DFT results

We ran MPB, on r2SCAN with the gap of HSE06 on Bi<sub>2</sub>O<sub>3</sub> (P-42<sub>1</sub>c, #114) and found that its smallest centre-to-centre separation of a waveguide pair at λ = 633 nm is 754 nm.
When ZnMoO4 (P2/c) is calculated with MPB, on r2SCAN with the gap of HSE06, the smallest centre-to-centre separation of a waveguide pair at λ = 633 nm is 716 nm.
When ordered Mg<sub>0.5</sub>Zn<sub>0.5</sub>AlSbTe (P2<sub>1</sub>, #4) is calculated with MPB, on r2SCAN with the gap of HSE06, the smallest centre-to-centre separation of a waveguide pair at λ = 633 nm is 512 nm.
We ran MPB, on r2SCAN with the gap of HSE06 on ZnBeTe2 (I-42d) and found that its smallest centre-to-centre separation of a waveguide pair at λ = 633 nm is 594 nm.
We ran MPB, on r2SCAN+rVV10 with the gap of HSE06 on baddeleyite-type NbON and found that its smallest centre-to-centre separation of a waveguide pair at λ = 633 nm is 507 nm.
When SrLaNb<sub>2</sub>O<sub>3</sub>N<sub>3</sub> (Pm, #6) is calculated with MPB, on r2SCAN with the gap of HSE06, the smallest centre-to-centre separation of a waveguide pair at λ = 633 nm is 571 nm.